DFT results

amorphous SiO2 with 4.1 Si-CH3 groups/nm², O atom (in a molecule with no bond to the surface; bonded to C; one of 6 alike) of intact adsorbed dicobalt hexacarbonyl tert-butylacetylene, 0.69 nm⁻² coverage / r2SCAN ΔSCF on r2SCAN+rVV10 geometries (remark: its lab check passed, but had no case like this; one small patch, and a learned potential made the glass) / O 1s BE (vs. E_vac of the adsorbate-free surface, one-point calibration to experiment) 538.54 eV / O 1s chemical shift referenced to the substrate's own O 1s line 1.20 eV / ΔBE_initial(O 1s) vs. substrate peak 1.82 eV / ΔBE_final(O 1s) vs. substrate peak -0.62 eV
atomic Cl adsorbed on hydroxylated tetragonal SrTiO3(001), SrO-ended, with 3.3 OH that bridge two Sr and 3.3 lattice OH per nm², adsorbate density 0.83 nm^-2 / r2SCAN+rVV10 (remark: the real surface's reconstruction is left out; the surface is metastable, as it has a lower form; a bond of the surface opens) / adsorbate net charge from Bader analysis -0.64 e / VL shift upon adsorption 0.70 eV / unsigned net spin moment of the adsorbate by Hirshfeld population analysis 0.26 μ_B
aqueous cleavage of the B-O bond of B(OH)2-OPO(OH)2 (a cluster model of borophosphosilicate glass) by acid hydrolysis with H3O⁺, 3 additional explicit H₂O, etchant at 1 mol L⁻¹, associative reaction path / ωB97M-V/SMD//B3LYP-D4 (remark: this method missed its lab check; probably too high, as the hydronium must stay beside the bond) / electronic energy change on forming the reactant complex from the isolated reactants -57.7 kJ/mol / electronic energy of the first transition state (B-O bond formation) relative to the separated reactants -32.6 kJ/mol / ΔE_elec of the first intermediate (adduct) vs. separated reactants -49.2 kJ/mol / electronic energy of TS2 (H transfer) relative to the separated reactants -37.1 kJ/mol / E_elec rel. to isolated reactants (2nd intermediate, adduct) -37.5 kJ/mol / electronic energy of the third transition state (B–O bond breaking) with respect to the separated reactants -30.4 kJ/mol
the gas-phase dissociation GaHCl2 → GaCl2 + H / B2GP-PLYP-D3(BJ)//ωB97X-D3(BJ) (remark: not checked against measurements) / ΔE_diss(0 K) 3.21 eV
gaseous PCl3, name: phosphorus trichloride / r2SCAN-D4//ωB97X-D3(BJ) (remark: not checked against measurements) / adiabatic ionisation energy 9.51 eV / EA (adiabatic) 1.47 eV / anion vertical electron detachment energy (VEDE) 3.61 eV
reaction SiCl2CH3(a) → SiClCH3(a) + Cl(a) on IrSi(011), Si termination, b < a < c axis convention / harmonic transition-state theory on RPBE//rev-vdW-DF2 / log10 k_fwd (s⁻¹) at 200 °C 12.1 / log10 k_fwd (s⁻¹) at 300 °C 12.2 / log10 k_fwd (s⁻¹) at 400 °C 12.2 / 300 °C reverse rate constant per site at unit coverages, log10(k/s⁻¹) 6.5
the reaction NiCl2* + H* → NiCl* + HCl* on Al/Ni-terminated NiAl(110) / harmonic transition-state theory on r2SCAN+rVV10//rev-vdW-DF2 (remark: the same calculation in rev-vdW-DF2 missed its lab check on barriers) / 200 °C forward rate constant per site at unit coverages, log10(k/s⁻¹) -4.3 / 300 °C forward rate constant per site at unit coverages, log10(k/s⁻¹) -1.1 / 400 °C forward rate constant per site at unit coverages, log10(k/s⁻¹) 1.2 / 300 °C reverse rate constant per site at unit coverages, log10(k/s⁻¹) 10.9
non-crystalline TiO2 with 4.1 surface OH groups per square nanometer, bis(ethylcyclopentadienyl)ruthenium adsorbed on a full inhibitor layer of acetylacetone (enol) (bound by Hacac + OH* → C5H7O2* + H2O; 2.0 per nm²), less one molecule per cell,, slab cell with a surface area of 1.46 nm² / transition-state theory on r2SCAN+rVV10 (remark: not checked against measurements; one patch of a glass that a learned potential made; with estimated vibrations) / activation energy for molecular desorption from the Arrhenius equation at 250 °C 0.86 eV / log10 of the pre-exponential factor for molecular desorption in s⁻¹ at 250 °C 18.2 / log10 k_des (k_des in s⁻¹) for desorption of the intact molecule at 150 °C 7.9 / log10 k_des (k_des in s⁻¹) for desorption of the intact molecule at 250 °C 9.9 / log10 k_des (k_des in s⁻¹) for desorption of the intact molecule at 350 °C 11.2
Σ59 (7-13)[11-2] symmetric tilt grain boundary in CsCl-type RhAl / r2SCAN (remark: not checked against measurements) / grain boundary energy per unit area 1.704 J/m² / excess volume per unit interface area 0.49 Å
aqueous-phase reaction of OH⁻ with the hydrogen-terminated Si9 cluster of Si(100) that cleaves the Si(OH)-Si bond under the surface dimer, 3 additional explicit H₂O, etchant at 1 mol L⁻¹, associative reaction path / ωB97M-V/SMD//B3LYP-D4 (remark: this method missed its lab check) / electronic energy change on forming the reactant complex from the isolated reactants -81.9 kJ/mol / ΔE_elec of TS1 (Si–O formation, H transfer) vs. separated reactants -36.3 kJ/mol / ΔE_elec of the first intermediate (adduct) vs. separated reactants -71.9 kJ/mol / electronic energy of the second transition state (Si–Si bond breaking) with respect to the isolated reactants -65.2 kJ/mol / E_el(INT2, bond cleaved, new group on the center) − E_el(separated reactants) -86.7 kJ/mol / relative electronic energy of TS3 (H transfer, separated reactants set to zero) -60.5 kJ/mol
pristine cobalt (0001) substrate, surface Co atom (bonded to 9 Co, and to Mo of the adsorbate; 0.1 Å below the adsorbate-free surface's top heavy atom) beside reacted MoOCl4 (split into Cl2MoO (on Co) and 2 × Cl (on Co)), 1.19 nm⁻² coverage / PBEsol ΔSCF on r2SCAN+rVV10 geometries (remark: its lab check passed, but had no case like this; other products may be lower; about the mean of a spin-split line) / Co 2p3/2 chemical shift referenced to the substrate's own Co 2p3/2 line 0.31 eV
silicon (100) surface, 2×1 dimer reconstruction, with one hydrogen atom on each dimer atom, reaction [C4H9O3P]H* + MoO2Cl2 → [C4H9O3P]MoO2Cl* + HCl at a full inhibitor layer of butylphosphonic acid (bound by BuPO3H2 + H* → PC4H10O3* + H2; 5.1 per nm²), lateral cell area 1.18 nm², under 10 Pa of gas / transition-state theory on r2SCAN+rVV10 (remark: not checked against measurements; from a constrained structure, not a true saddle; the products lie above the transition state; with estimated vibrations) / Arrhenius activation energy of the surface reaction starting from the adsorbed state at 400 °C 1.37 eV / log10 of the frequency factor for reaction of the adsorbed molecule in s⁻¹ at 400 °C 12.3 / log10 of the surface reaction rate constant relative to the adsorbed state, k in s⁻¹, T = 400 °C 2.1 / log10 of the reaction probability per impingement at T = 400 °C -14.0
low-density amorphous InGaZnO4 (5.24 g/cm³), H atom (neighbours In at 1.75 Å (which has 3 O); nearest O at 2.97 and 2.97 Å) at an O vacancy holding one H (charge 0; as H on metal; the missing O was bonded to 2 In and 2 Zn; nearest metals In at 2.1 Å, Zn at 2.4 Å, In at 2.4 Å, Zn at 2.6 Å and Ga at 4.1 Å) / r2SCAN (remark: a learned potential made the glass; this form is never the stable one in HSE06) / s-projected atomic spin population (PAW sphere) 0.005 electrons
reaction Ru(MeCp)2(g) + 24 H2O(g) → Ru(s) + 12 CO2(g) + 31 H2(g) / RPBE//rev-vdW-DF2 (remark: this method missed its lab check, putting depositions too far uphill) / electronic energy change of the reaction, ΔE 9.91 eV / reaction free energy at 200 °C with each gas at 1 bar -4.60 eV / reaction free energy at 300 °C with each gas at 1 bar -6.49 eV / reaction free energy at 400 °C with each gas at 1 bar -8.47 eV
interstitial N at the metastable form of the coincidence interface of Al-terminated θ-CuAl2(001) with Ta-terminated WC-type TaN(0001), 1 solute per 1.08 nm², 3:15 surface unit cell match, twist angle 15°, TaN strain 0.1% and -3.7% / RPBE (remark: the same calculation in r2SCAN missed its lab check; an idealized interface, with no sites tried inside the TaN; the clean interface may be only metastable; the conductor would break within itself first; the fracture surfaces are metastable) / Rice-Wang strengthening energy per solute atom (positive = strengthening, negative = embrittling), solute remaining on the TaN surface -1.00 eV
indium zinc oxide (amorphous, 1 In per 3 Zn), Zn atom (bonded to 4 O; 4.00 Å from the defect) at an O vacancy holding two H (charge 0; as two H on metals; the missing O was bonded to 2 In and 2 Zn; nearest metals Zn at 1.9 Å, Zn at 2.3 Å, In at 2.4 Å, In at 2.6 Å and Zn at 2.7 Å) / LAK on r2SCAN geometries (remark: such values missed their lab check; a learned potential made the glass; includes a lasting rearrangement of the glass) / ⁶⁷Zn quadrupole coupling C_Q (eQV_zz/h) 14.1 MHz
single Rh adatom at an A-type step on Rh(111) with 50% Ta in the edge row, at every other site / transition-state theory on PBEsol (remark: the same calculation in r2SCAN+rVV10 missed its lab check on barriers; the added element's arrangement is assumed) / terrace site-to-site jump frequency per path at 25 °C 2.6e+08 s⁻¹ / terrace site-to-site jump frequency per path at 100 °C 1.6e+09 s⁻¹ / terrace site-to-site jump frequency per path at 250 °C 1.3e+10 s⁻¹ / terrace site-to-site jump frequency per path at 400 °C 4e+10 s⁻¹
bare C54-TiSi2(001), surface Ti atom (bonded to 8 Si, and to Cl and Si of the adsorbate; 0.1 Å above the adsorbate-free surface's top heavy atom; one of 2 alike) beside reacted Si2Cl6 (split into Cl2Si2 (on Si and Ti), 3 × Cl (on Ti) and Cl (on Si and Ti)), coverage 0.64 per nm² / RPBE ΔSCF on r2SCAN+rVV10 geometries (remark: its lab check passed, but had no case like this; the thin slab distorts; the surface is metastable, as it has a lower form; its calibration, in a metal, may not carry over; other products may be lower) / Ti 2p3/2 binding energy (referenced to the Fermi level, calibrated to one measured line) 454.14 eV
F⁻ formation from gaseous NbFCl by electron-induced ion-pair dissociation, leaving NbCl⁺ / CCSD(T)//ωB97X-D3(BJ) (remark: not checked against measurements) / 0 K thermochemical threshold energy 10.37 eV
pristine tungsten (110) substrate, surface W atom (bonded to 10 W, and to Cl of the adsorbate; level with the adsorbate-free surface's top heavy atom; one of 3 alike) beside the adsorbed product of the step SiH2Cl2 → SiH2Cl* + Cl*, 0.88 nm⁻² coverage / r2SCAN+rVV10 (remark: the product may have lower forms) / shortest W-W bond distance 2.69 Å / maximum W–W bond length 3.20 Å / r(W_surf–Cl_ads) 2.57 Å
gas-phase reaction Ga(dmp)3 → Ga(dmp)2 + dmp, dmp: 3-dimethylaminopropyl / PBE0-D3(BJ) (remark: not checked against measurements) / bond dissociation energy at 298 K (as an enthalpy) 297.0 kJ/mol / entropy of reaction at 298 K and 1 bar 231 J/(mol K)
two-dimensional NbOCl2 monolayer with the NbOI2-type lattice, strain: +4% biaxial, structure: nonpolar, lattice: as in the polar phase / LDA (remark: not checked against measurements) / relative energy (polar phase set to zero) 198.62 meV per 8-atom cell
ordered Ga0.125Al0.875N in Cm, no. 8, Cd_Al, alloy with ordered site occupancy, 2a crystallographic site with 4 adjacent nitrogen atoms, 1.90 Å away on average / DD-RSH-CAM (remark: a lower state may be missing; this method missed its lab check on levels) / zero-phonon line for electron capture in charge state 0 4.48 eV / reorganisation energy λ for electron capture by a centre of charge 0 0.70 eV / mean phonon energy E_ph for capture of an electron by the 0 charge state 75 meV / S (Huang–Rhys, lower bound) for e⁻ capture at q = 0 9.3 / classical barrier for nonradiative electron capture in the 0 charge state 5.13 eV / emission peak energy for radiative electron capture in charge state 0 3.79 eV
amorphous In-Ga-Zn oxide (In:Ga:Zn = 5:1:3), In atom (bonded to 6 O; 2.69 Å from the defect) (the higher in shift of 2 such) at interstitial H (charge +1; as a hydroxyl; nearest metals Zn at 2.2 Å, Ga at 2.5 Å, In at 2.7 Å, In at 2.7 Å and In at 2.7 Å) / r2SCAN (remark: not checked against measurements; a learned potential made the glass; the structure isn't a minimum in HSE06; without the cell's charged background, about 0.2 eV higher per unit of positive charge; with the core hole its sign may differ) / initial-state In 1s core-level binding energy shift relative to the In average in the defect-free film 0.48 eV / defect-induced initial-state shift in the In 1s binding energy of the same atom 0.10 eV
amorphous ZrO2 on amorphous Al2O3, Zr atom (bonded to 5 O at 2.04 to 2.48 Å; 2.5 Å from the defect's centre; 2.0 Å into the amorphous ZrO2 from the interface) at an O vacancy (charge 0; 3.1 Å into the amorphous ZrO2 from the interface) in a stack / HSE06 ΔSCF (remark: atoms' shifts narrowly missed their lab check; one small model of the interface; includes a wider rearrangement of the stack) / defect-induced shift in the Zr 3d binding energy of the same atom -2.00 eV
gas-phase EI fragmentation pathway GeF(OH) + e⁻ → Ge(OH) + F⁺ + 2e⁻ / B2GP-PLYP-D3(BJ)//ωB97X-D3(BJ) (remark: not checked against measurements) / 0 K thermochemical threshold energy 23.02 eV
D1a WNi4, geometry optimized at the r²SCAN level / PBEsol / Sharvin conductance per unit area through the (001) plane 0.749 ×10¹⁵ S/m² / Sharvin conductance per unit area through the (100) plane 0.562 ×10¹⁵ S/m² / Sharvin conductance per unit area through the (110) plane 0.565 ×10¹⁵ S/m² / Sharvin conductance per unit area through the (101) plane 0.700 ×10¹⁵ S/m² / Sharvin conductance per unit area through the (111) plane 0.677 ×10¹⁵ S/m²
one Ne atom on free-standing graphene with a ten-atom hole (two fused rings) whose 8 rim atoms each carry one H / HSE06-D3(BJ) on r2SCAN+rVV10 geometries (remark: r2SCAN+rVV10 missed its lab check on the few such cases measured; partly strain, at r2SCAN+rVV10's lattice constant) / ΔE (free gas → permeation TS) 0.135 eV / E_a for membrane permeation (from the physisorbed state) 0.175 eV
β-Si3N4(0001) with 6.0 NH2 and 6.0 NH per nm², in which F has replaced 2.0 NH2 per nm², reaction NH2(surface) + HF(g) → F(surface) + NH3(g), A = 1.50 nm² per surface cell / HSE06//r2SCAN+rVV10 (remark: not checked against measurements) / average reaction energy from zero to this coverage -1.10 eV / mean reaction energy between 0.7 nm⁻² and this coverage -1.13 eV
gas-phase EI fragmentation pathway IrHCl3 + e⁻ → IrHCl2 + Cl⁺ + 2e⁻ / CCSD(T)//ωB97X-D3(BJ) (remark: not checked against measurements) / 0 K thermochemical threshold energy 15.20 eV
interstitial H in amorphous In-Ga-Zn oxide (In:Ga:Zn = 3:1:1), charge -1, with H bonded to In at 1.90 Å, In at 2.00 Å, and 2.51 Å from the nearest O / r2SCAN (remark: a learned potential made the glass; this method's wavenumbers just missed their lab check) / ω_max of H (harmonic) 1242 cm⁻¹ / net atomic charge of H from Bader analysis -0.44 e
an O vacancy near the interface of amorphous HfO2 on amorphous InGa3Zn2O8, 1.0 Å into the amorphous HfO2 from interface 1, at a site bonded to 3 Hf / HSE06 (remark: one site in one model; one charge is only metastable; includes a wider rearrangement of the stack; a lower structure may be missing; this method missed its lab check) / (+2/+1) charge transition level above the a-InGa3Zn2O8 VBM 5.20 eV / trap depth below the conduction band of amorphous InGa3Zn2O8, +2/+1 transition -2.34 eV / (+2/+1) charge transition level above the a-HfO2 VBM 4.64 eV / trap depth below the conduction band of amorphous HfO2, +2/+1 transition 0.91 eV / (+2/0) charge transition level above the a-InGa3Zn2O8 VBM 4.57 eV / trap depth below the conduction band of amorphous InGa3Zn2O8, +2/0 transition -1.71 eV